DFT results

Calculations on TiSnS3Te in P3m1 (under biaxial strain of -0.5% in the (0001) plane) with DFT (LDA) yield an energy relative to the unstrained cell of 0.607 meV/atom and a mean in-plane stress, positive in tension of -0.767 GPa. With DFT-PBE, we obtain for Ga5AlP6 in P3m1 (+0.5% biaxial strain in the (0001) plane) (remark: doubtful) a static dielectric constant of 12.3. With RPBE, we obtain for K2TaNbO6 in P4/mmm a volume of 13.3 Å³ per atom. With DFT-PBE, we obtain for Al5GaSb6 in P31m a shear modulus (Hill average) of 28.50 GPa, a Young's modulus (Hill average) of 71.52 GPa, an elastic constant C11 of 90.54 GPa, an elastic constant C12 of 31.91 GPa and an elastic constant C13 of 22.12 GPa. With DFT-PBEsol, we obtain for BeMg3S3Se in R3m a theoretical band gap of 2.53 eV. With HSE06@PBE, we obtain for SnWO5 in Pm a theoretical smallest direct gap of 2.729 eV. Calculations on PbSi5N8 in Pm with MACE-MPA-0 (machine-learned potential) yield a shear modulus (Hill average) of 70.87 GPa, a Young's modulus (Hill average) of 183.2 GPa, a Poisson's ratio (Hill average) of 0.293, a longitudinal speed of sound in a polycrystal of 7.167 km/s, a transverse speed of sound in a polycrystal of 3.880 km/s and an elastic Debye temperature of 569.8 K. Calculations on HfLiTeSe in R3m (at 8 gigapascals) with DFT-PBEsol yield a lattice constant a of 3.666 Å, a lattice constant c of 19.60 Å, a density of 8.560 g/cm³, a mean distance to the nearest neighbour of 2.597 Å and a mean distance from the Li site to its 6 nearest neighbours of 2.628 Å. Calculations on Ca4ZnO5 in I4/mmm (uniaxial strain ε = -0.8% along [001]) with DFT-PBE (remark: doubtful) yield a hole mass (harmonic mean over directions) of 1.131 m_e. With DFT-PBEsol, we obtain for BaPbZr2O6 in Pmm2 a theoretical smallest direct gap of 3.550 eV. Calculations on La4S5O in Cm (ε_biax = -3.6% in the (001) plane, all other strains zero) with HSE06@PBE yield a theoretical band gap of 3.18 eV. With DFT-PBE, we obtain for Na2VF6 in P-3m1 (remark: doubtful: the average over energy may be far from the value at the Fermi level itself, and can even change the other way) a density of states within about 0.2 eV of the Fermi level of 0.602 states/eV per atom.